{"compound": "Tl2HfO3", "space_group": "P21/m", "method": "r2SCAN+rVV10", "E(VB) − E(VB−1) [eV]": 0.51}
{"compound": "Cs3AuTe2", "space_group": "R-3c", "method": "r2SCAN+rVV10", "E(VB) − E(VB−1) [eV]": 0.00}
{"compound": "Rb3Na2ReO6", "space_group": "C2/m", "method": "r²SCAN", "E(VB) − E(VB−1) [eV]": 0.07}
{"compound": "CsScP2Se3S4", "space_group": "C2", "method": "r2SCAN+rVV10", "E(VB) − E(VB−1) [eV]": 0.08}
{"compound": "Zn2SnS4", "space_group": "I-42m", "method": "r²SCAN", "E(VB) − E(VB−1) [eV]": 0.00}
{"compound": "Rb2KTaSe4", "space_group": "I-42m", "method": "r2SCAN+rVV10", "E(VB) − E(VB−1) [eV]": 0.00}
{"compound": "Ca2ScPaN4", "space_group": "P2/m", "method": "r²SCAN", "E(VB) − E(VB−1) [eV]": 0.42}
{"compound": "HeSiO2", "space_group": "R-3c", "method": "r²SCAN", "E(VB) − E(VB−1) [eV]": 0.00}
{"compound": "Ra2BiTaO6", "space_group": "C2/m", "method": "r²SCAN", "E(VB) − E(VB−1) [eV]": 1.49}
{"compound": "Ca2MgBiSb", "space_group": "Cmc21", "method": "r2SCAN+rVV10", "E(VB) − E(VB−1) [eV]": 0.18}
{"compound": "Na4OBr2", "space_group": "I4/mmm", "method": "r²SCAN", "E(VB) − E(VB−1) [eV]": 0.00}
{"compound": "FrAgF4", "space_group": "Immm", "method": "r²SCAN", "E(VB) − E(VB−1) [eV]": 0.10}
{"compound": "C15H11BrO", "space_group": "P-1", "method": "r2SCAN+rVV10", "E(VB) − E(VB−1) [eV]": 0.11}
{"compound": "TlCu2AsBr6", "space_group": "R-3", "method": "r2SCAN+rVV10", "E(VB) − E(VB−1) [eV]": 0.00}
{"compound": "C16H8Cl2N2O2S2", "space_group": "P-1", "method": "r2SCAN+rVV10", "E(VB) − E(VB−1) [eV]": 0.95}
{"compound": "Sb3O(PO4)3", "space_group": "P21/m", "method": "r²SCAN", "E(VB) − E(VB−1) [eV]": 0.78}
{"compound": "Bi2ZnO5", "space_group": "Pbca", "method": "r²SCAN", "E(VB) − E(VB−1) [eV]": 0.00}
{"compound": "MgTiTeO6", "space_group": "P-31c", "method": "r²SCAN", "E(VB) − E(VB−1) [eV]": 0.00}
{"compound": "RhAsSe", "space_group": "P213", "method": "r²SCAN", "E(VB) − E(VB−1) [eV]": 0.13}
{"compound": "CaTi(PO4)2", "space_group": "P-3m1", "method": "r²SCAN", "E(VB) − E(VB−1) [eV]": 0.00}
{"compound": "Nb3SeBr4Cl3", "space_group": "P3m1", "method": "r2SCAN+rVV10", "E(VB) − E(VB−1) [eV]": 0.00}
{"compound": "Sr3P2", "space_group": "Ia-3", "method": "r2SCAN+rVV10", "E(VB) − E(VB−1) [eV]": 0.00}
{"compound": "DyPaN2Se", "space_group": "I4mm", "method": "r²SCAN", "E(VB) − E(VB−1) [eV]": 0.00}
{"compound": "La2HgS4", "space_group": "C2/m", "method": "r2SCAN+rVV10", "E(VB) − E(VB−1) [eV]": 0.07}
{"compound": "SrThAs2", "space_group": "R-3m", "method": "r2SCAN+rVV10", "E(VB) − E(VB−1) [eV]": 0.00}
{"compound": "Ca3HgCl8", "space_group": "R-3m", "method": "r2SCAN+rVV10", "E(VB) − E(VB−1) [eV]": 0.00}
{"compound": "C12H8ClNO2S2", "space_group": "P-1", "method": "r2SCAN+rVV10", "E(VB) − E(VB−1) [eV]": 0.19}
{"compound": "Cs3Nd2HoO6", "space_group": "C2/m", "method": "r²SCAN", "E(VB) − E(VB−1) [eV]": 0.00}
{"compound": "Al2SnSe4", "space_group": "I4/m", "method": "r2SCAN+rVV10", "E(VB) − E(VB−1) [eV]": 0.44}
{"compound": "Cu(NH3)Cl", "space_group": "I213", "method": "r2SCAN+rVV10", "E(VB) − E(VB−1) [eV]": 0.93}
{"compound": "C26H26BrN3O3", "space_group": "P1", "method": "r2SCAN+rVV10", "E(VB) − E(VB−1) [eV]": 0.21}
{"compound": "CsK4CuSb2", "space_group": "R-3m", "method": "r2SCAN+rVV10", "E(VB) − E(VB−1) [eV]": 0.00}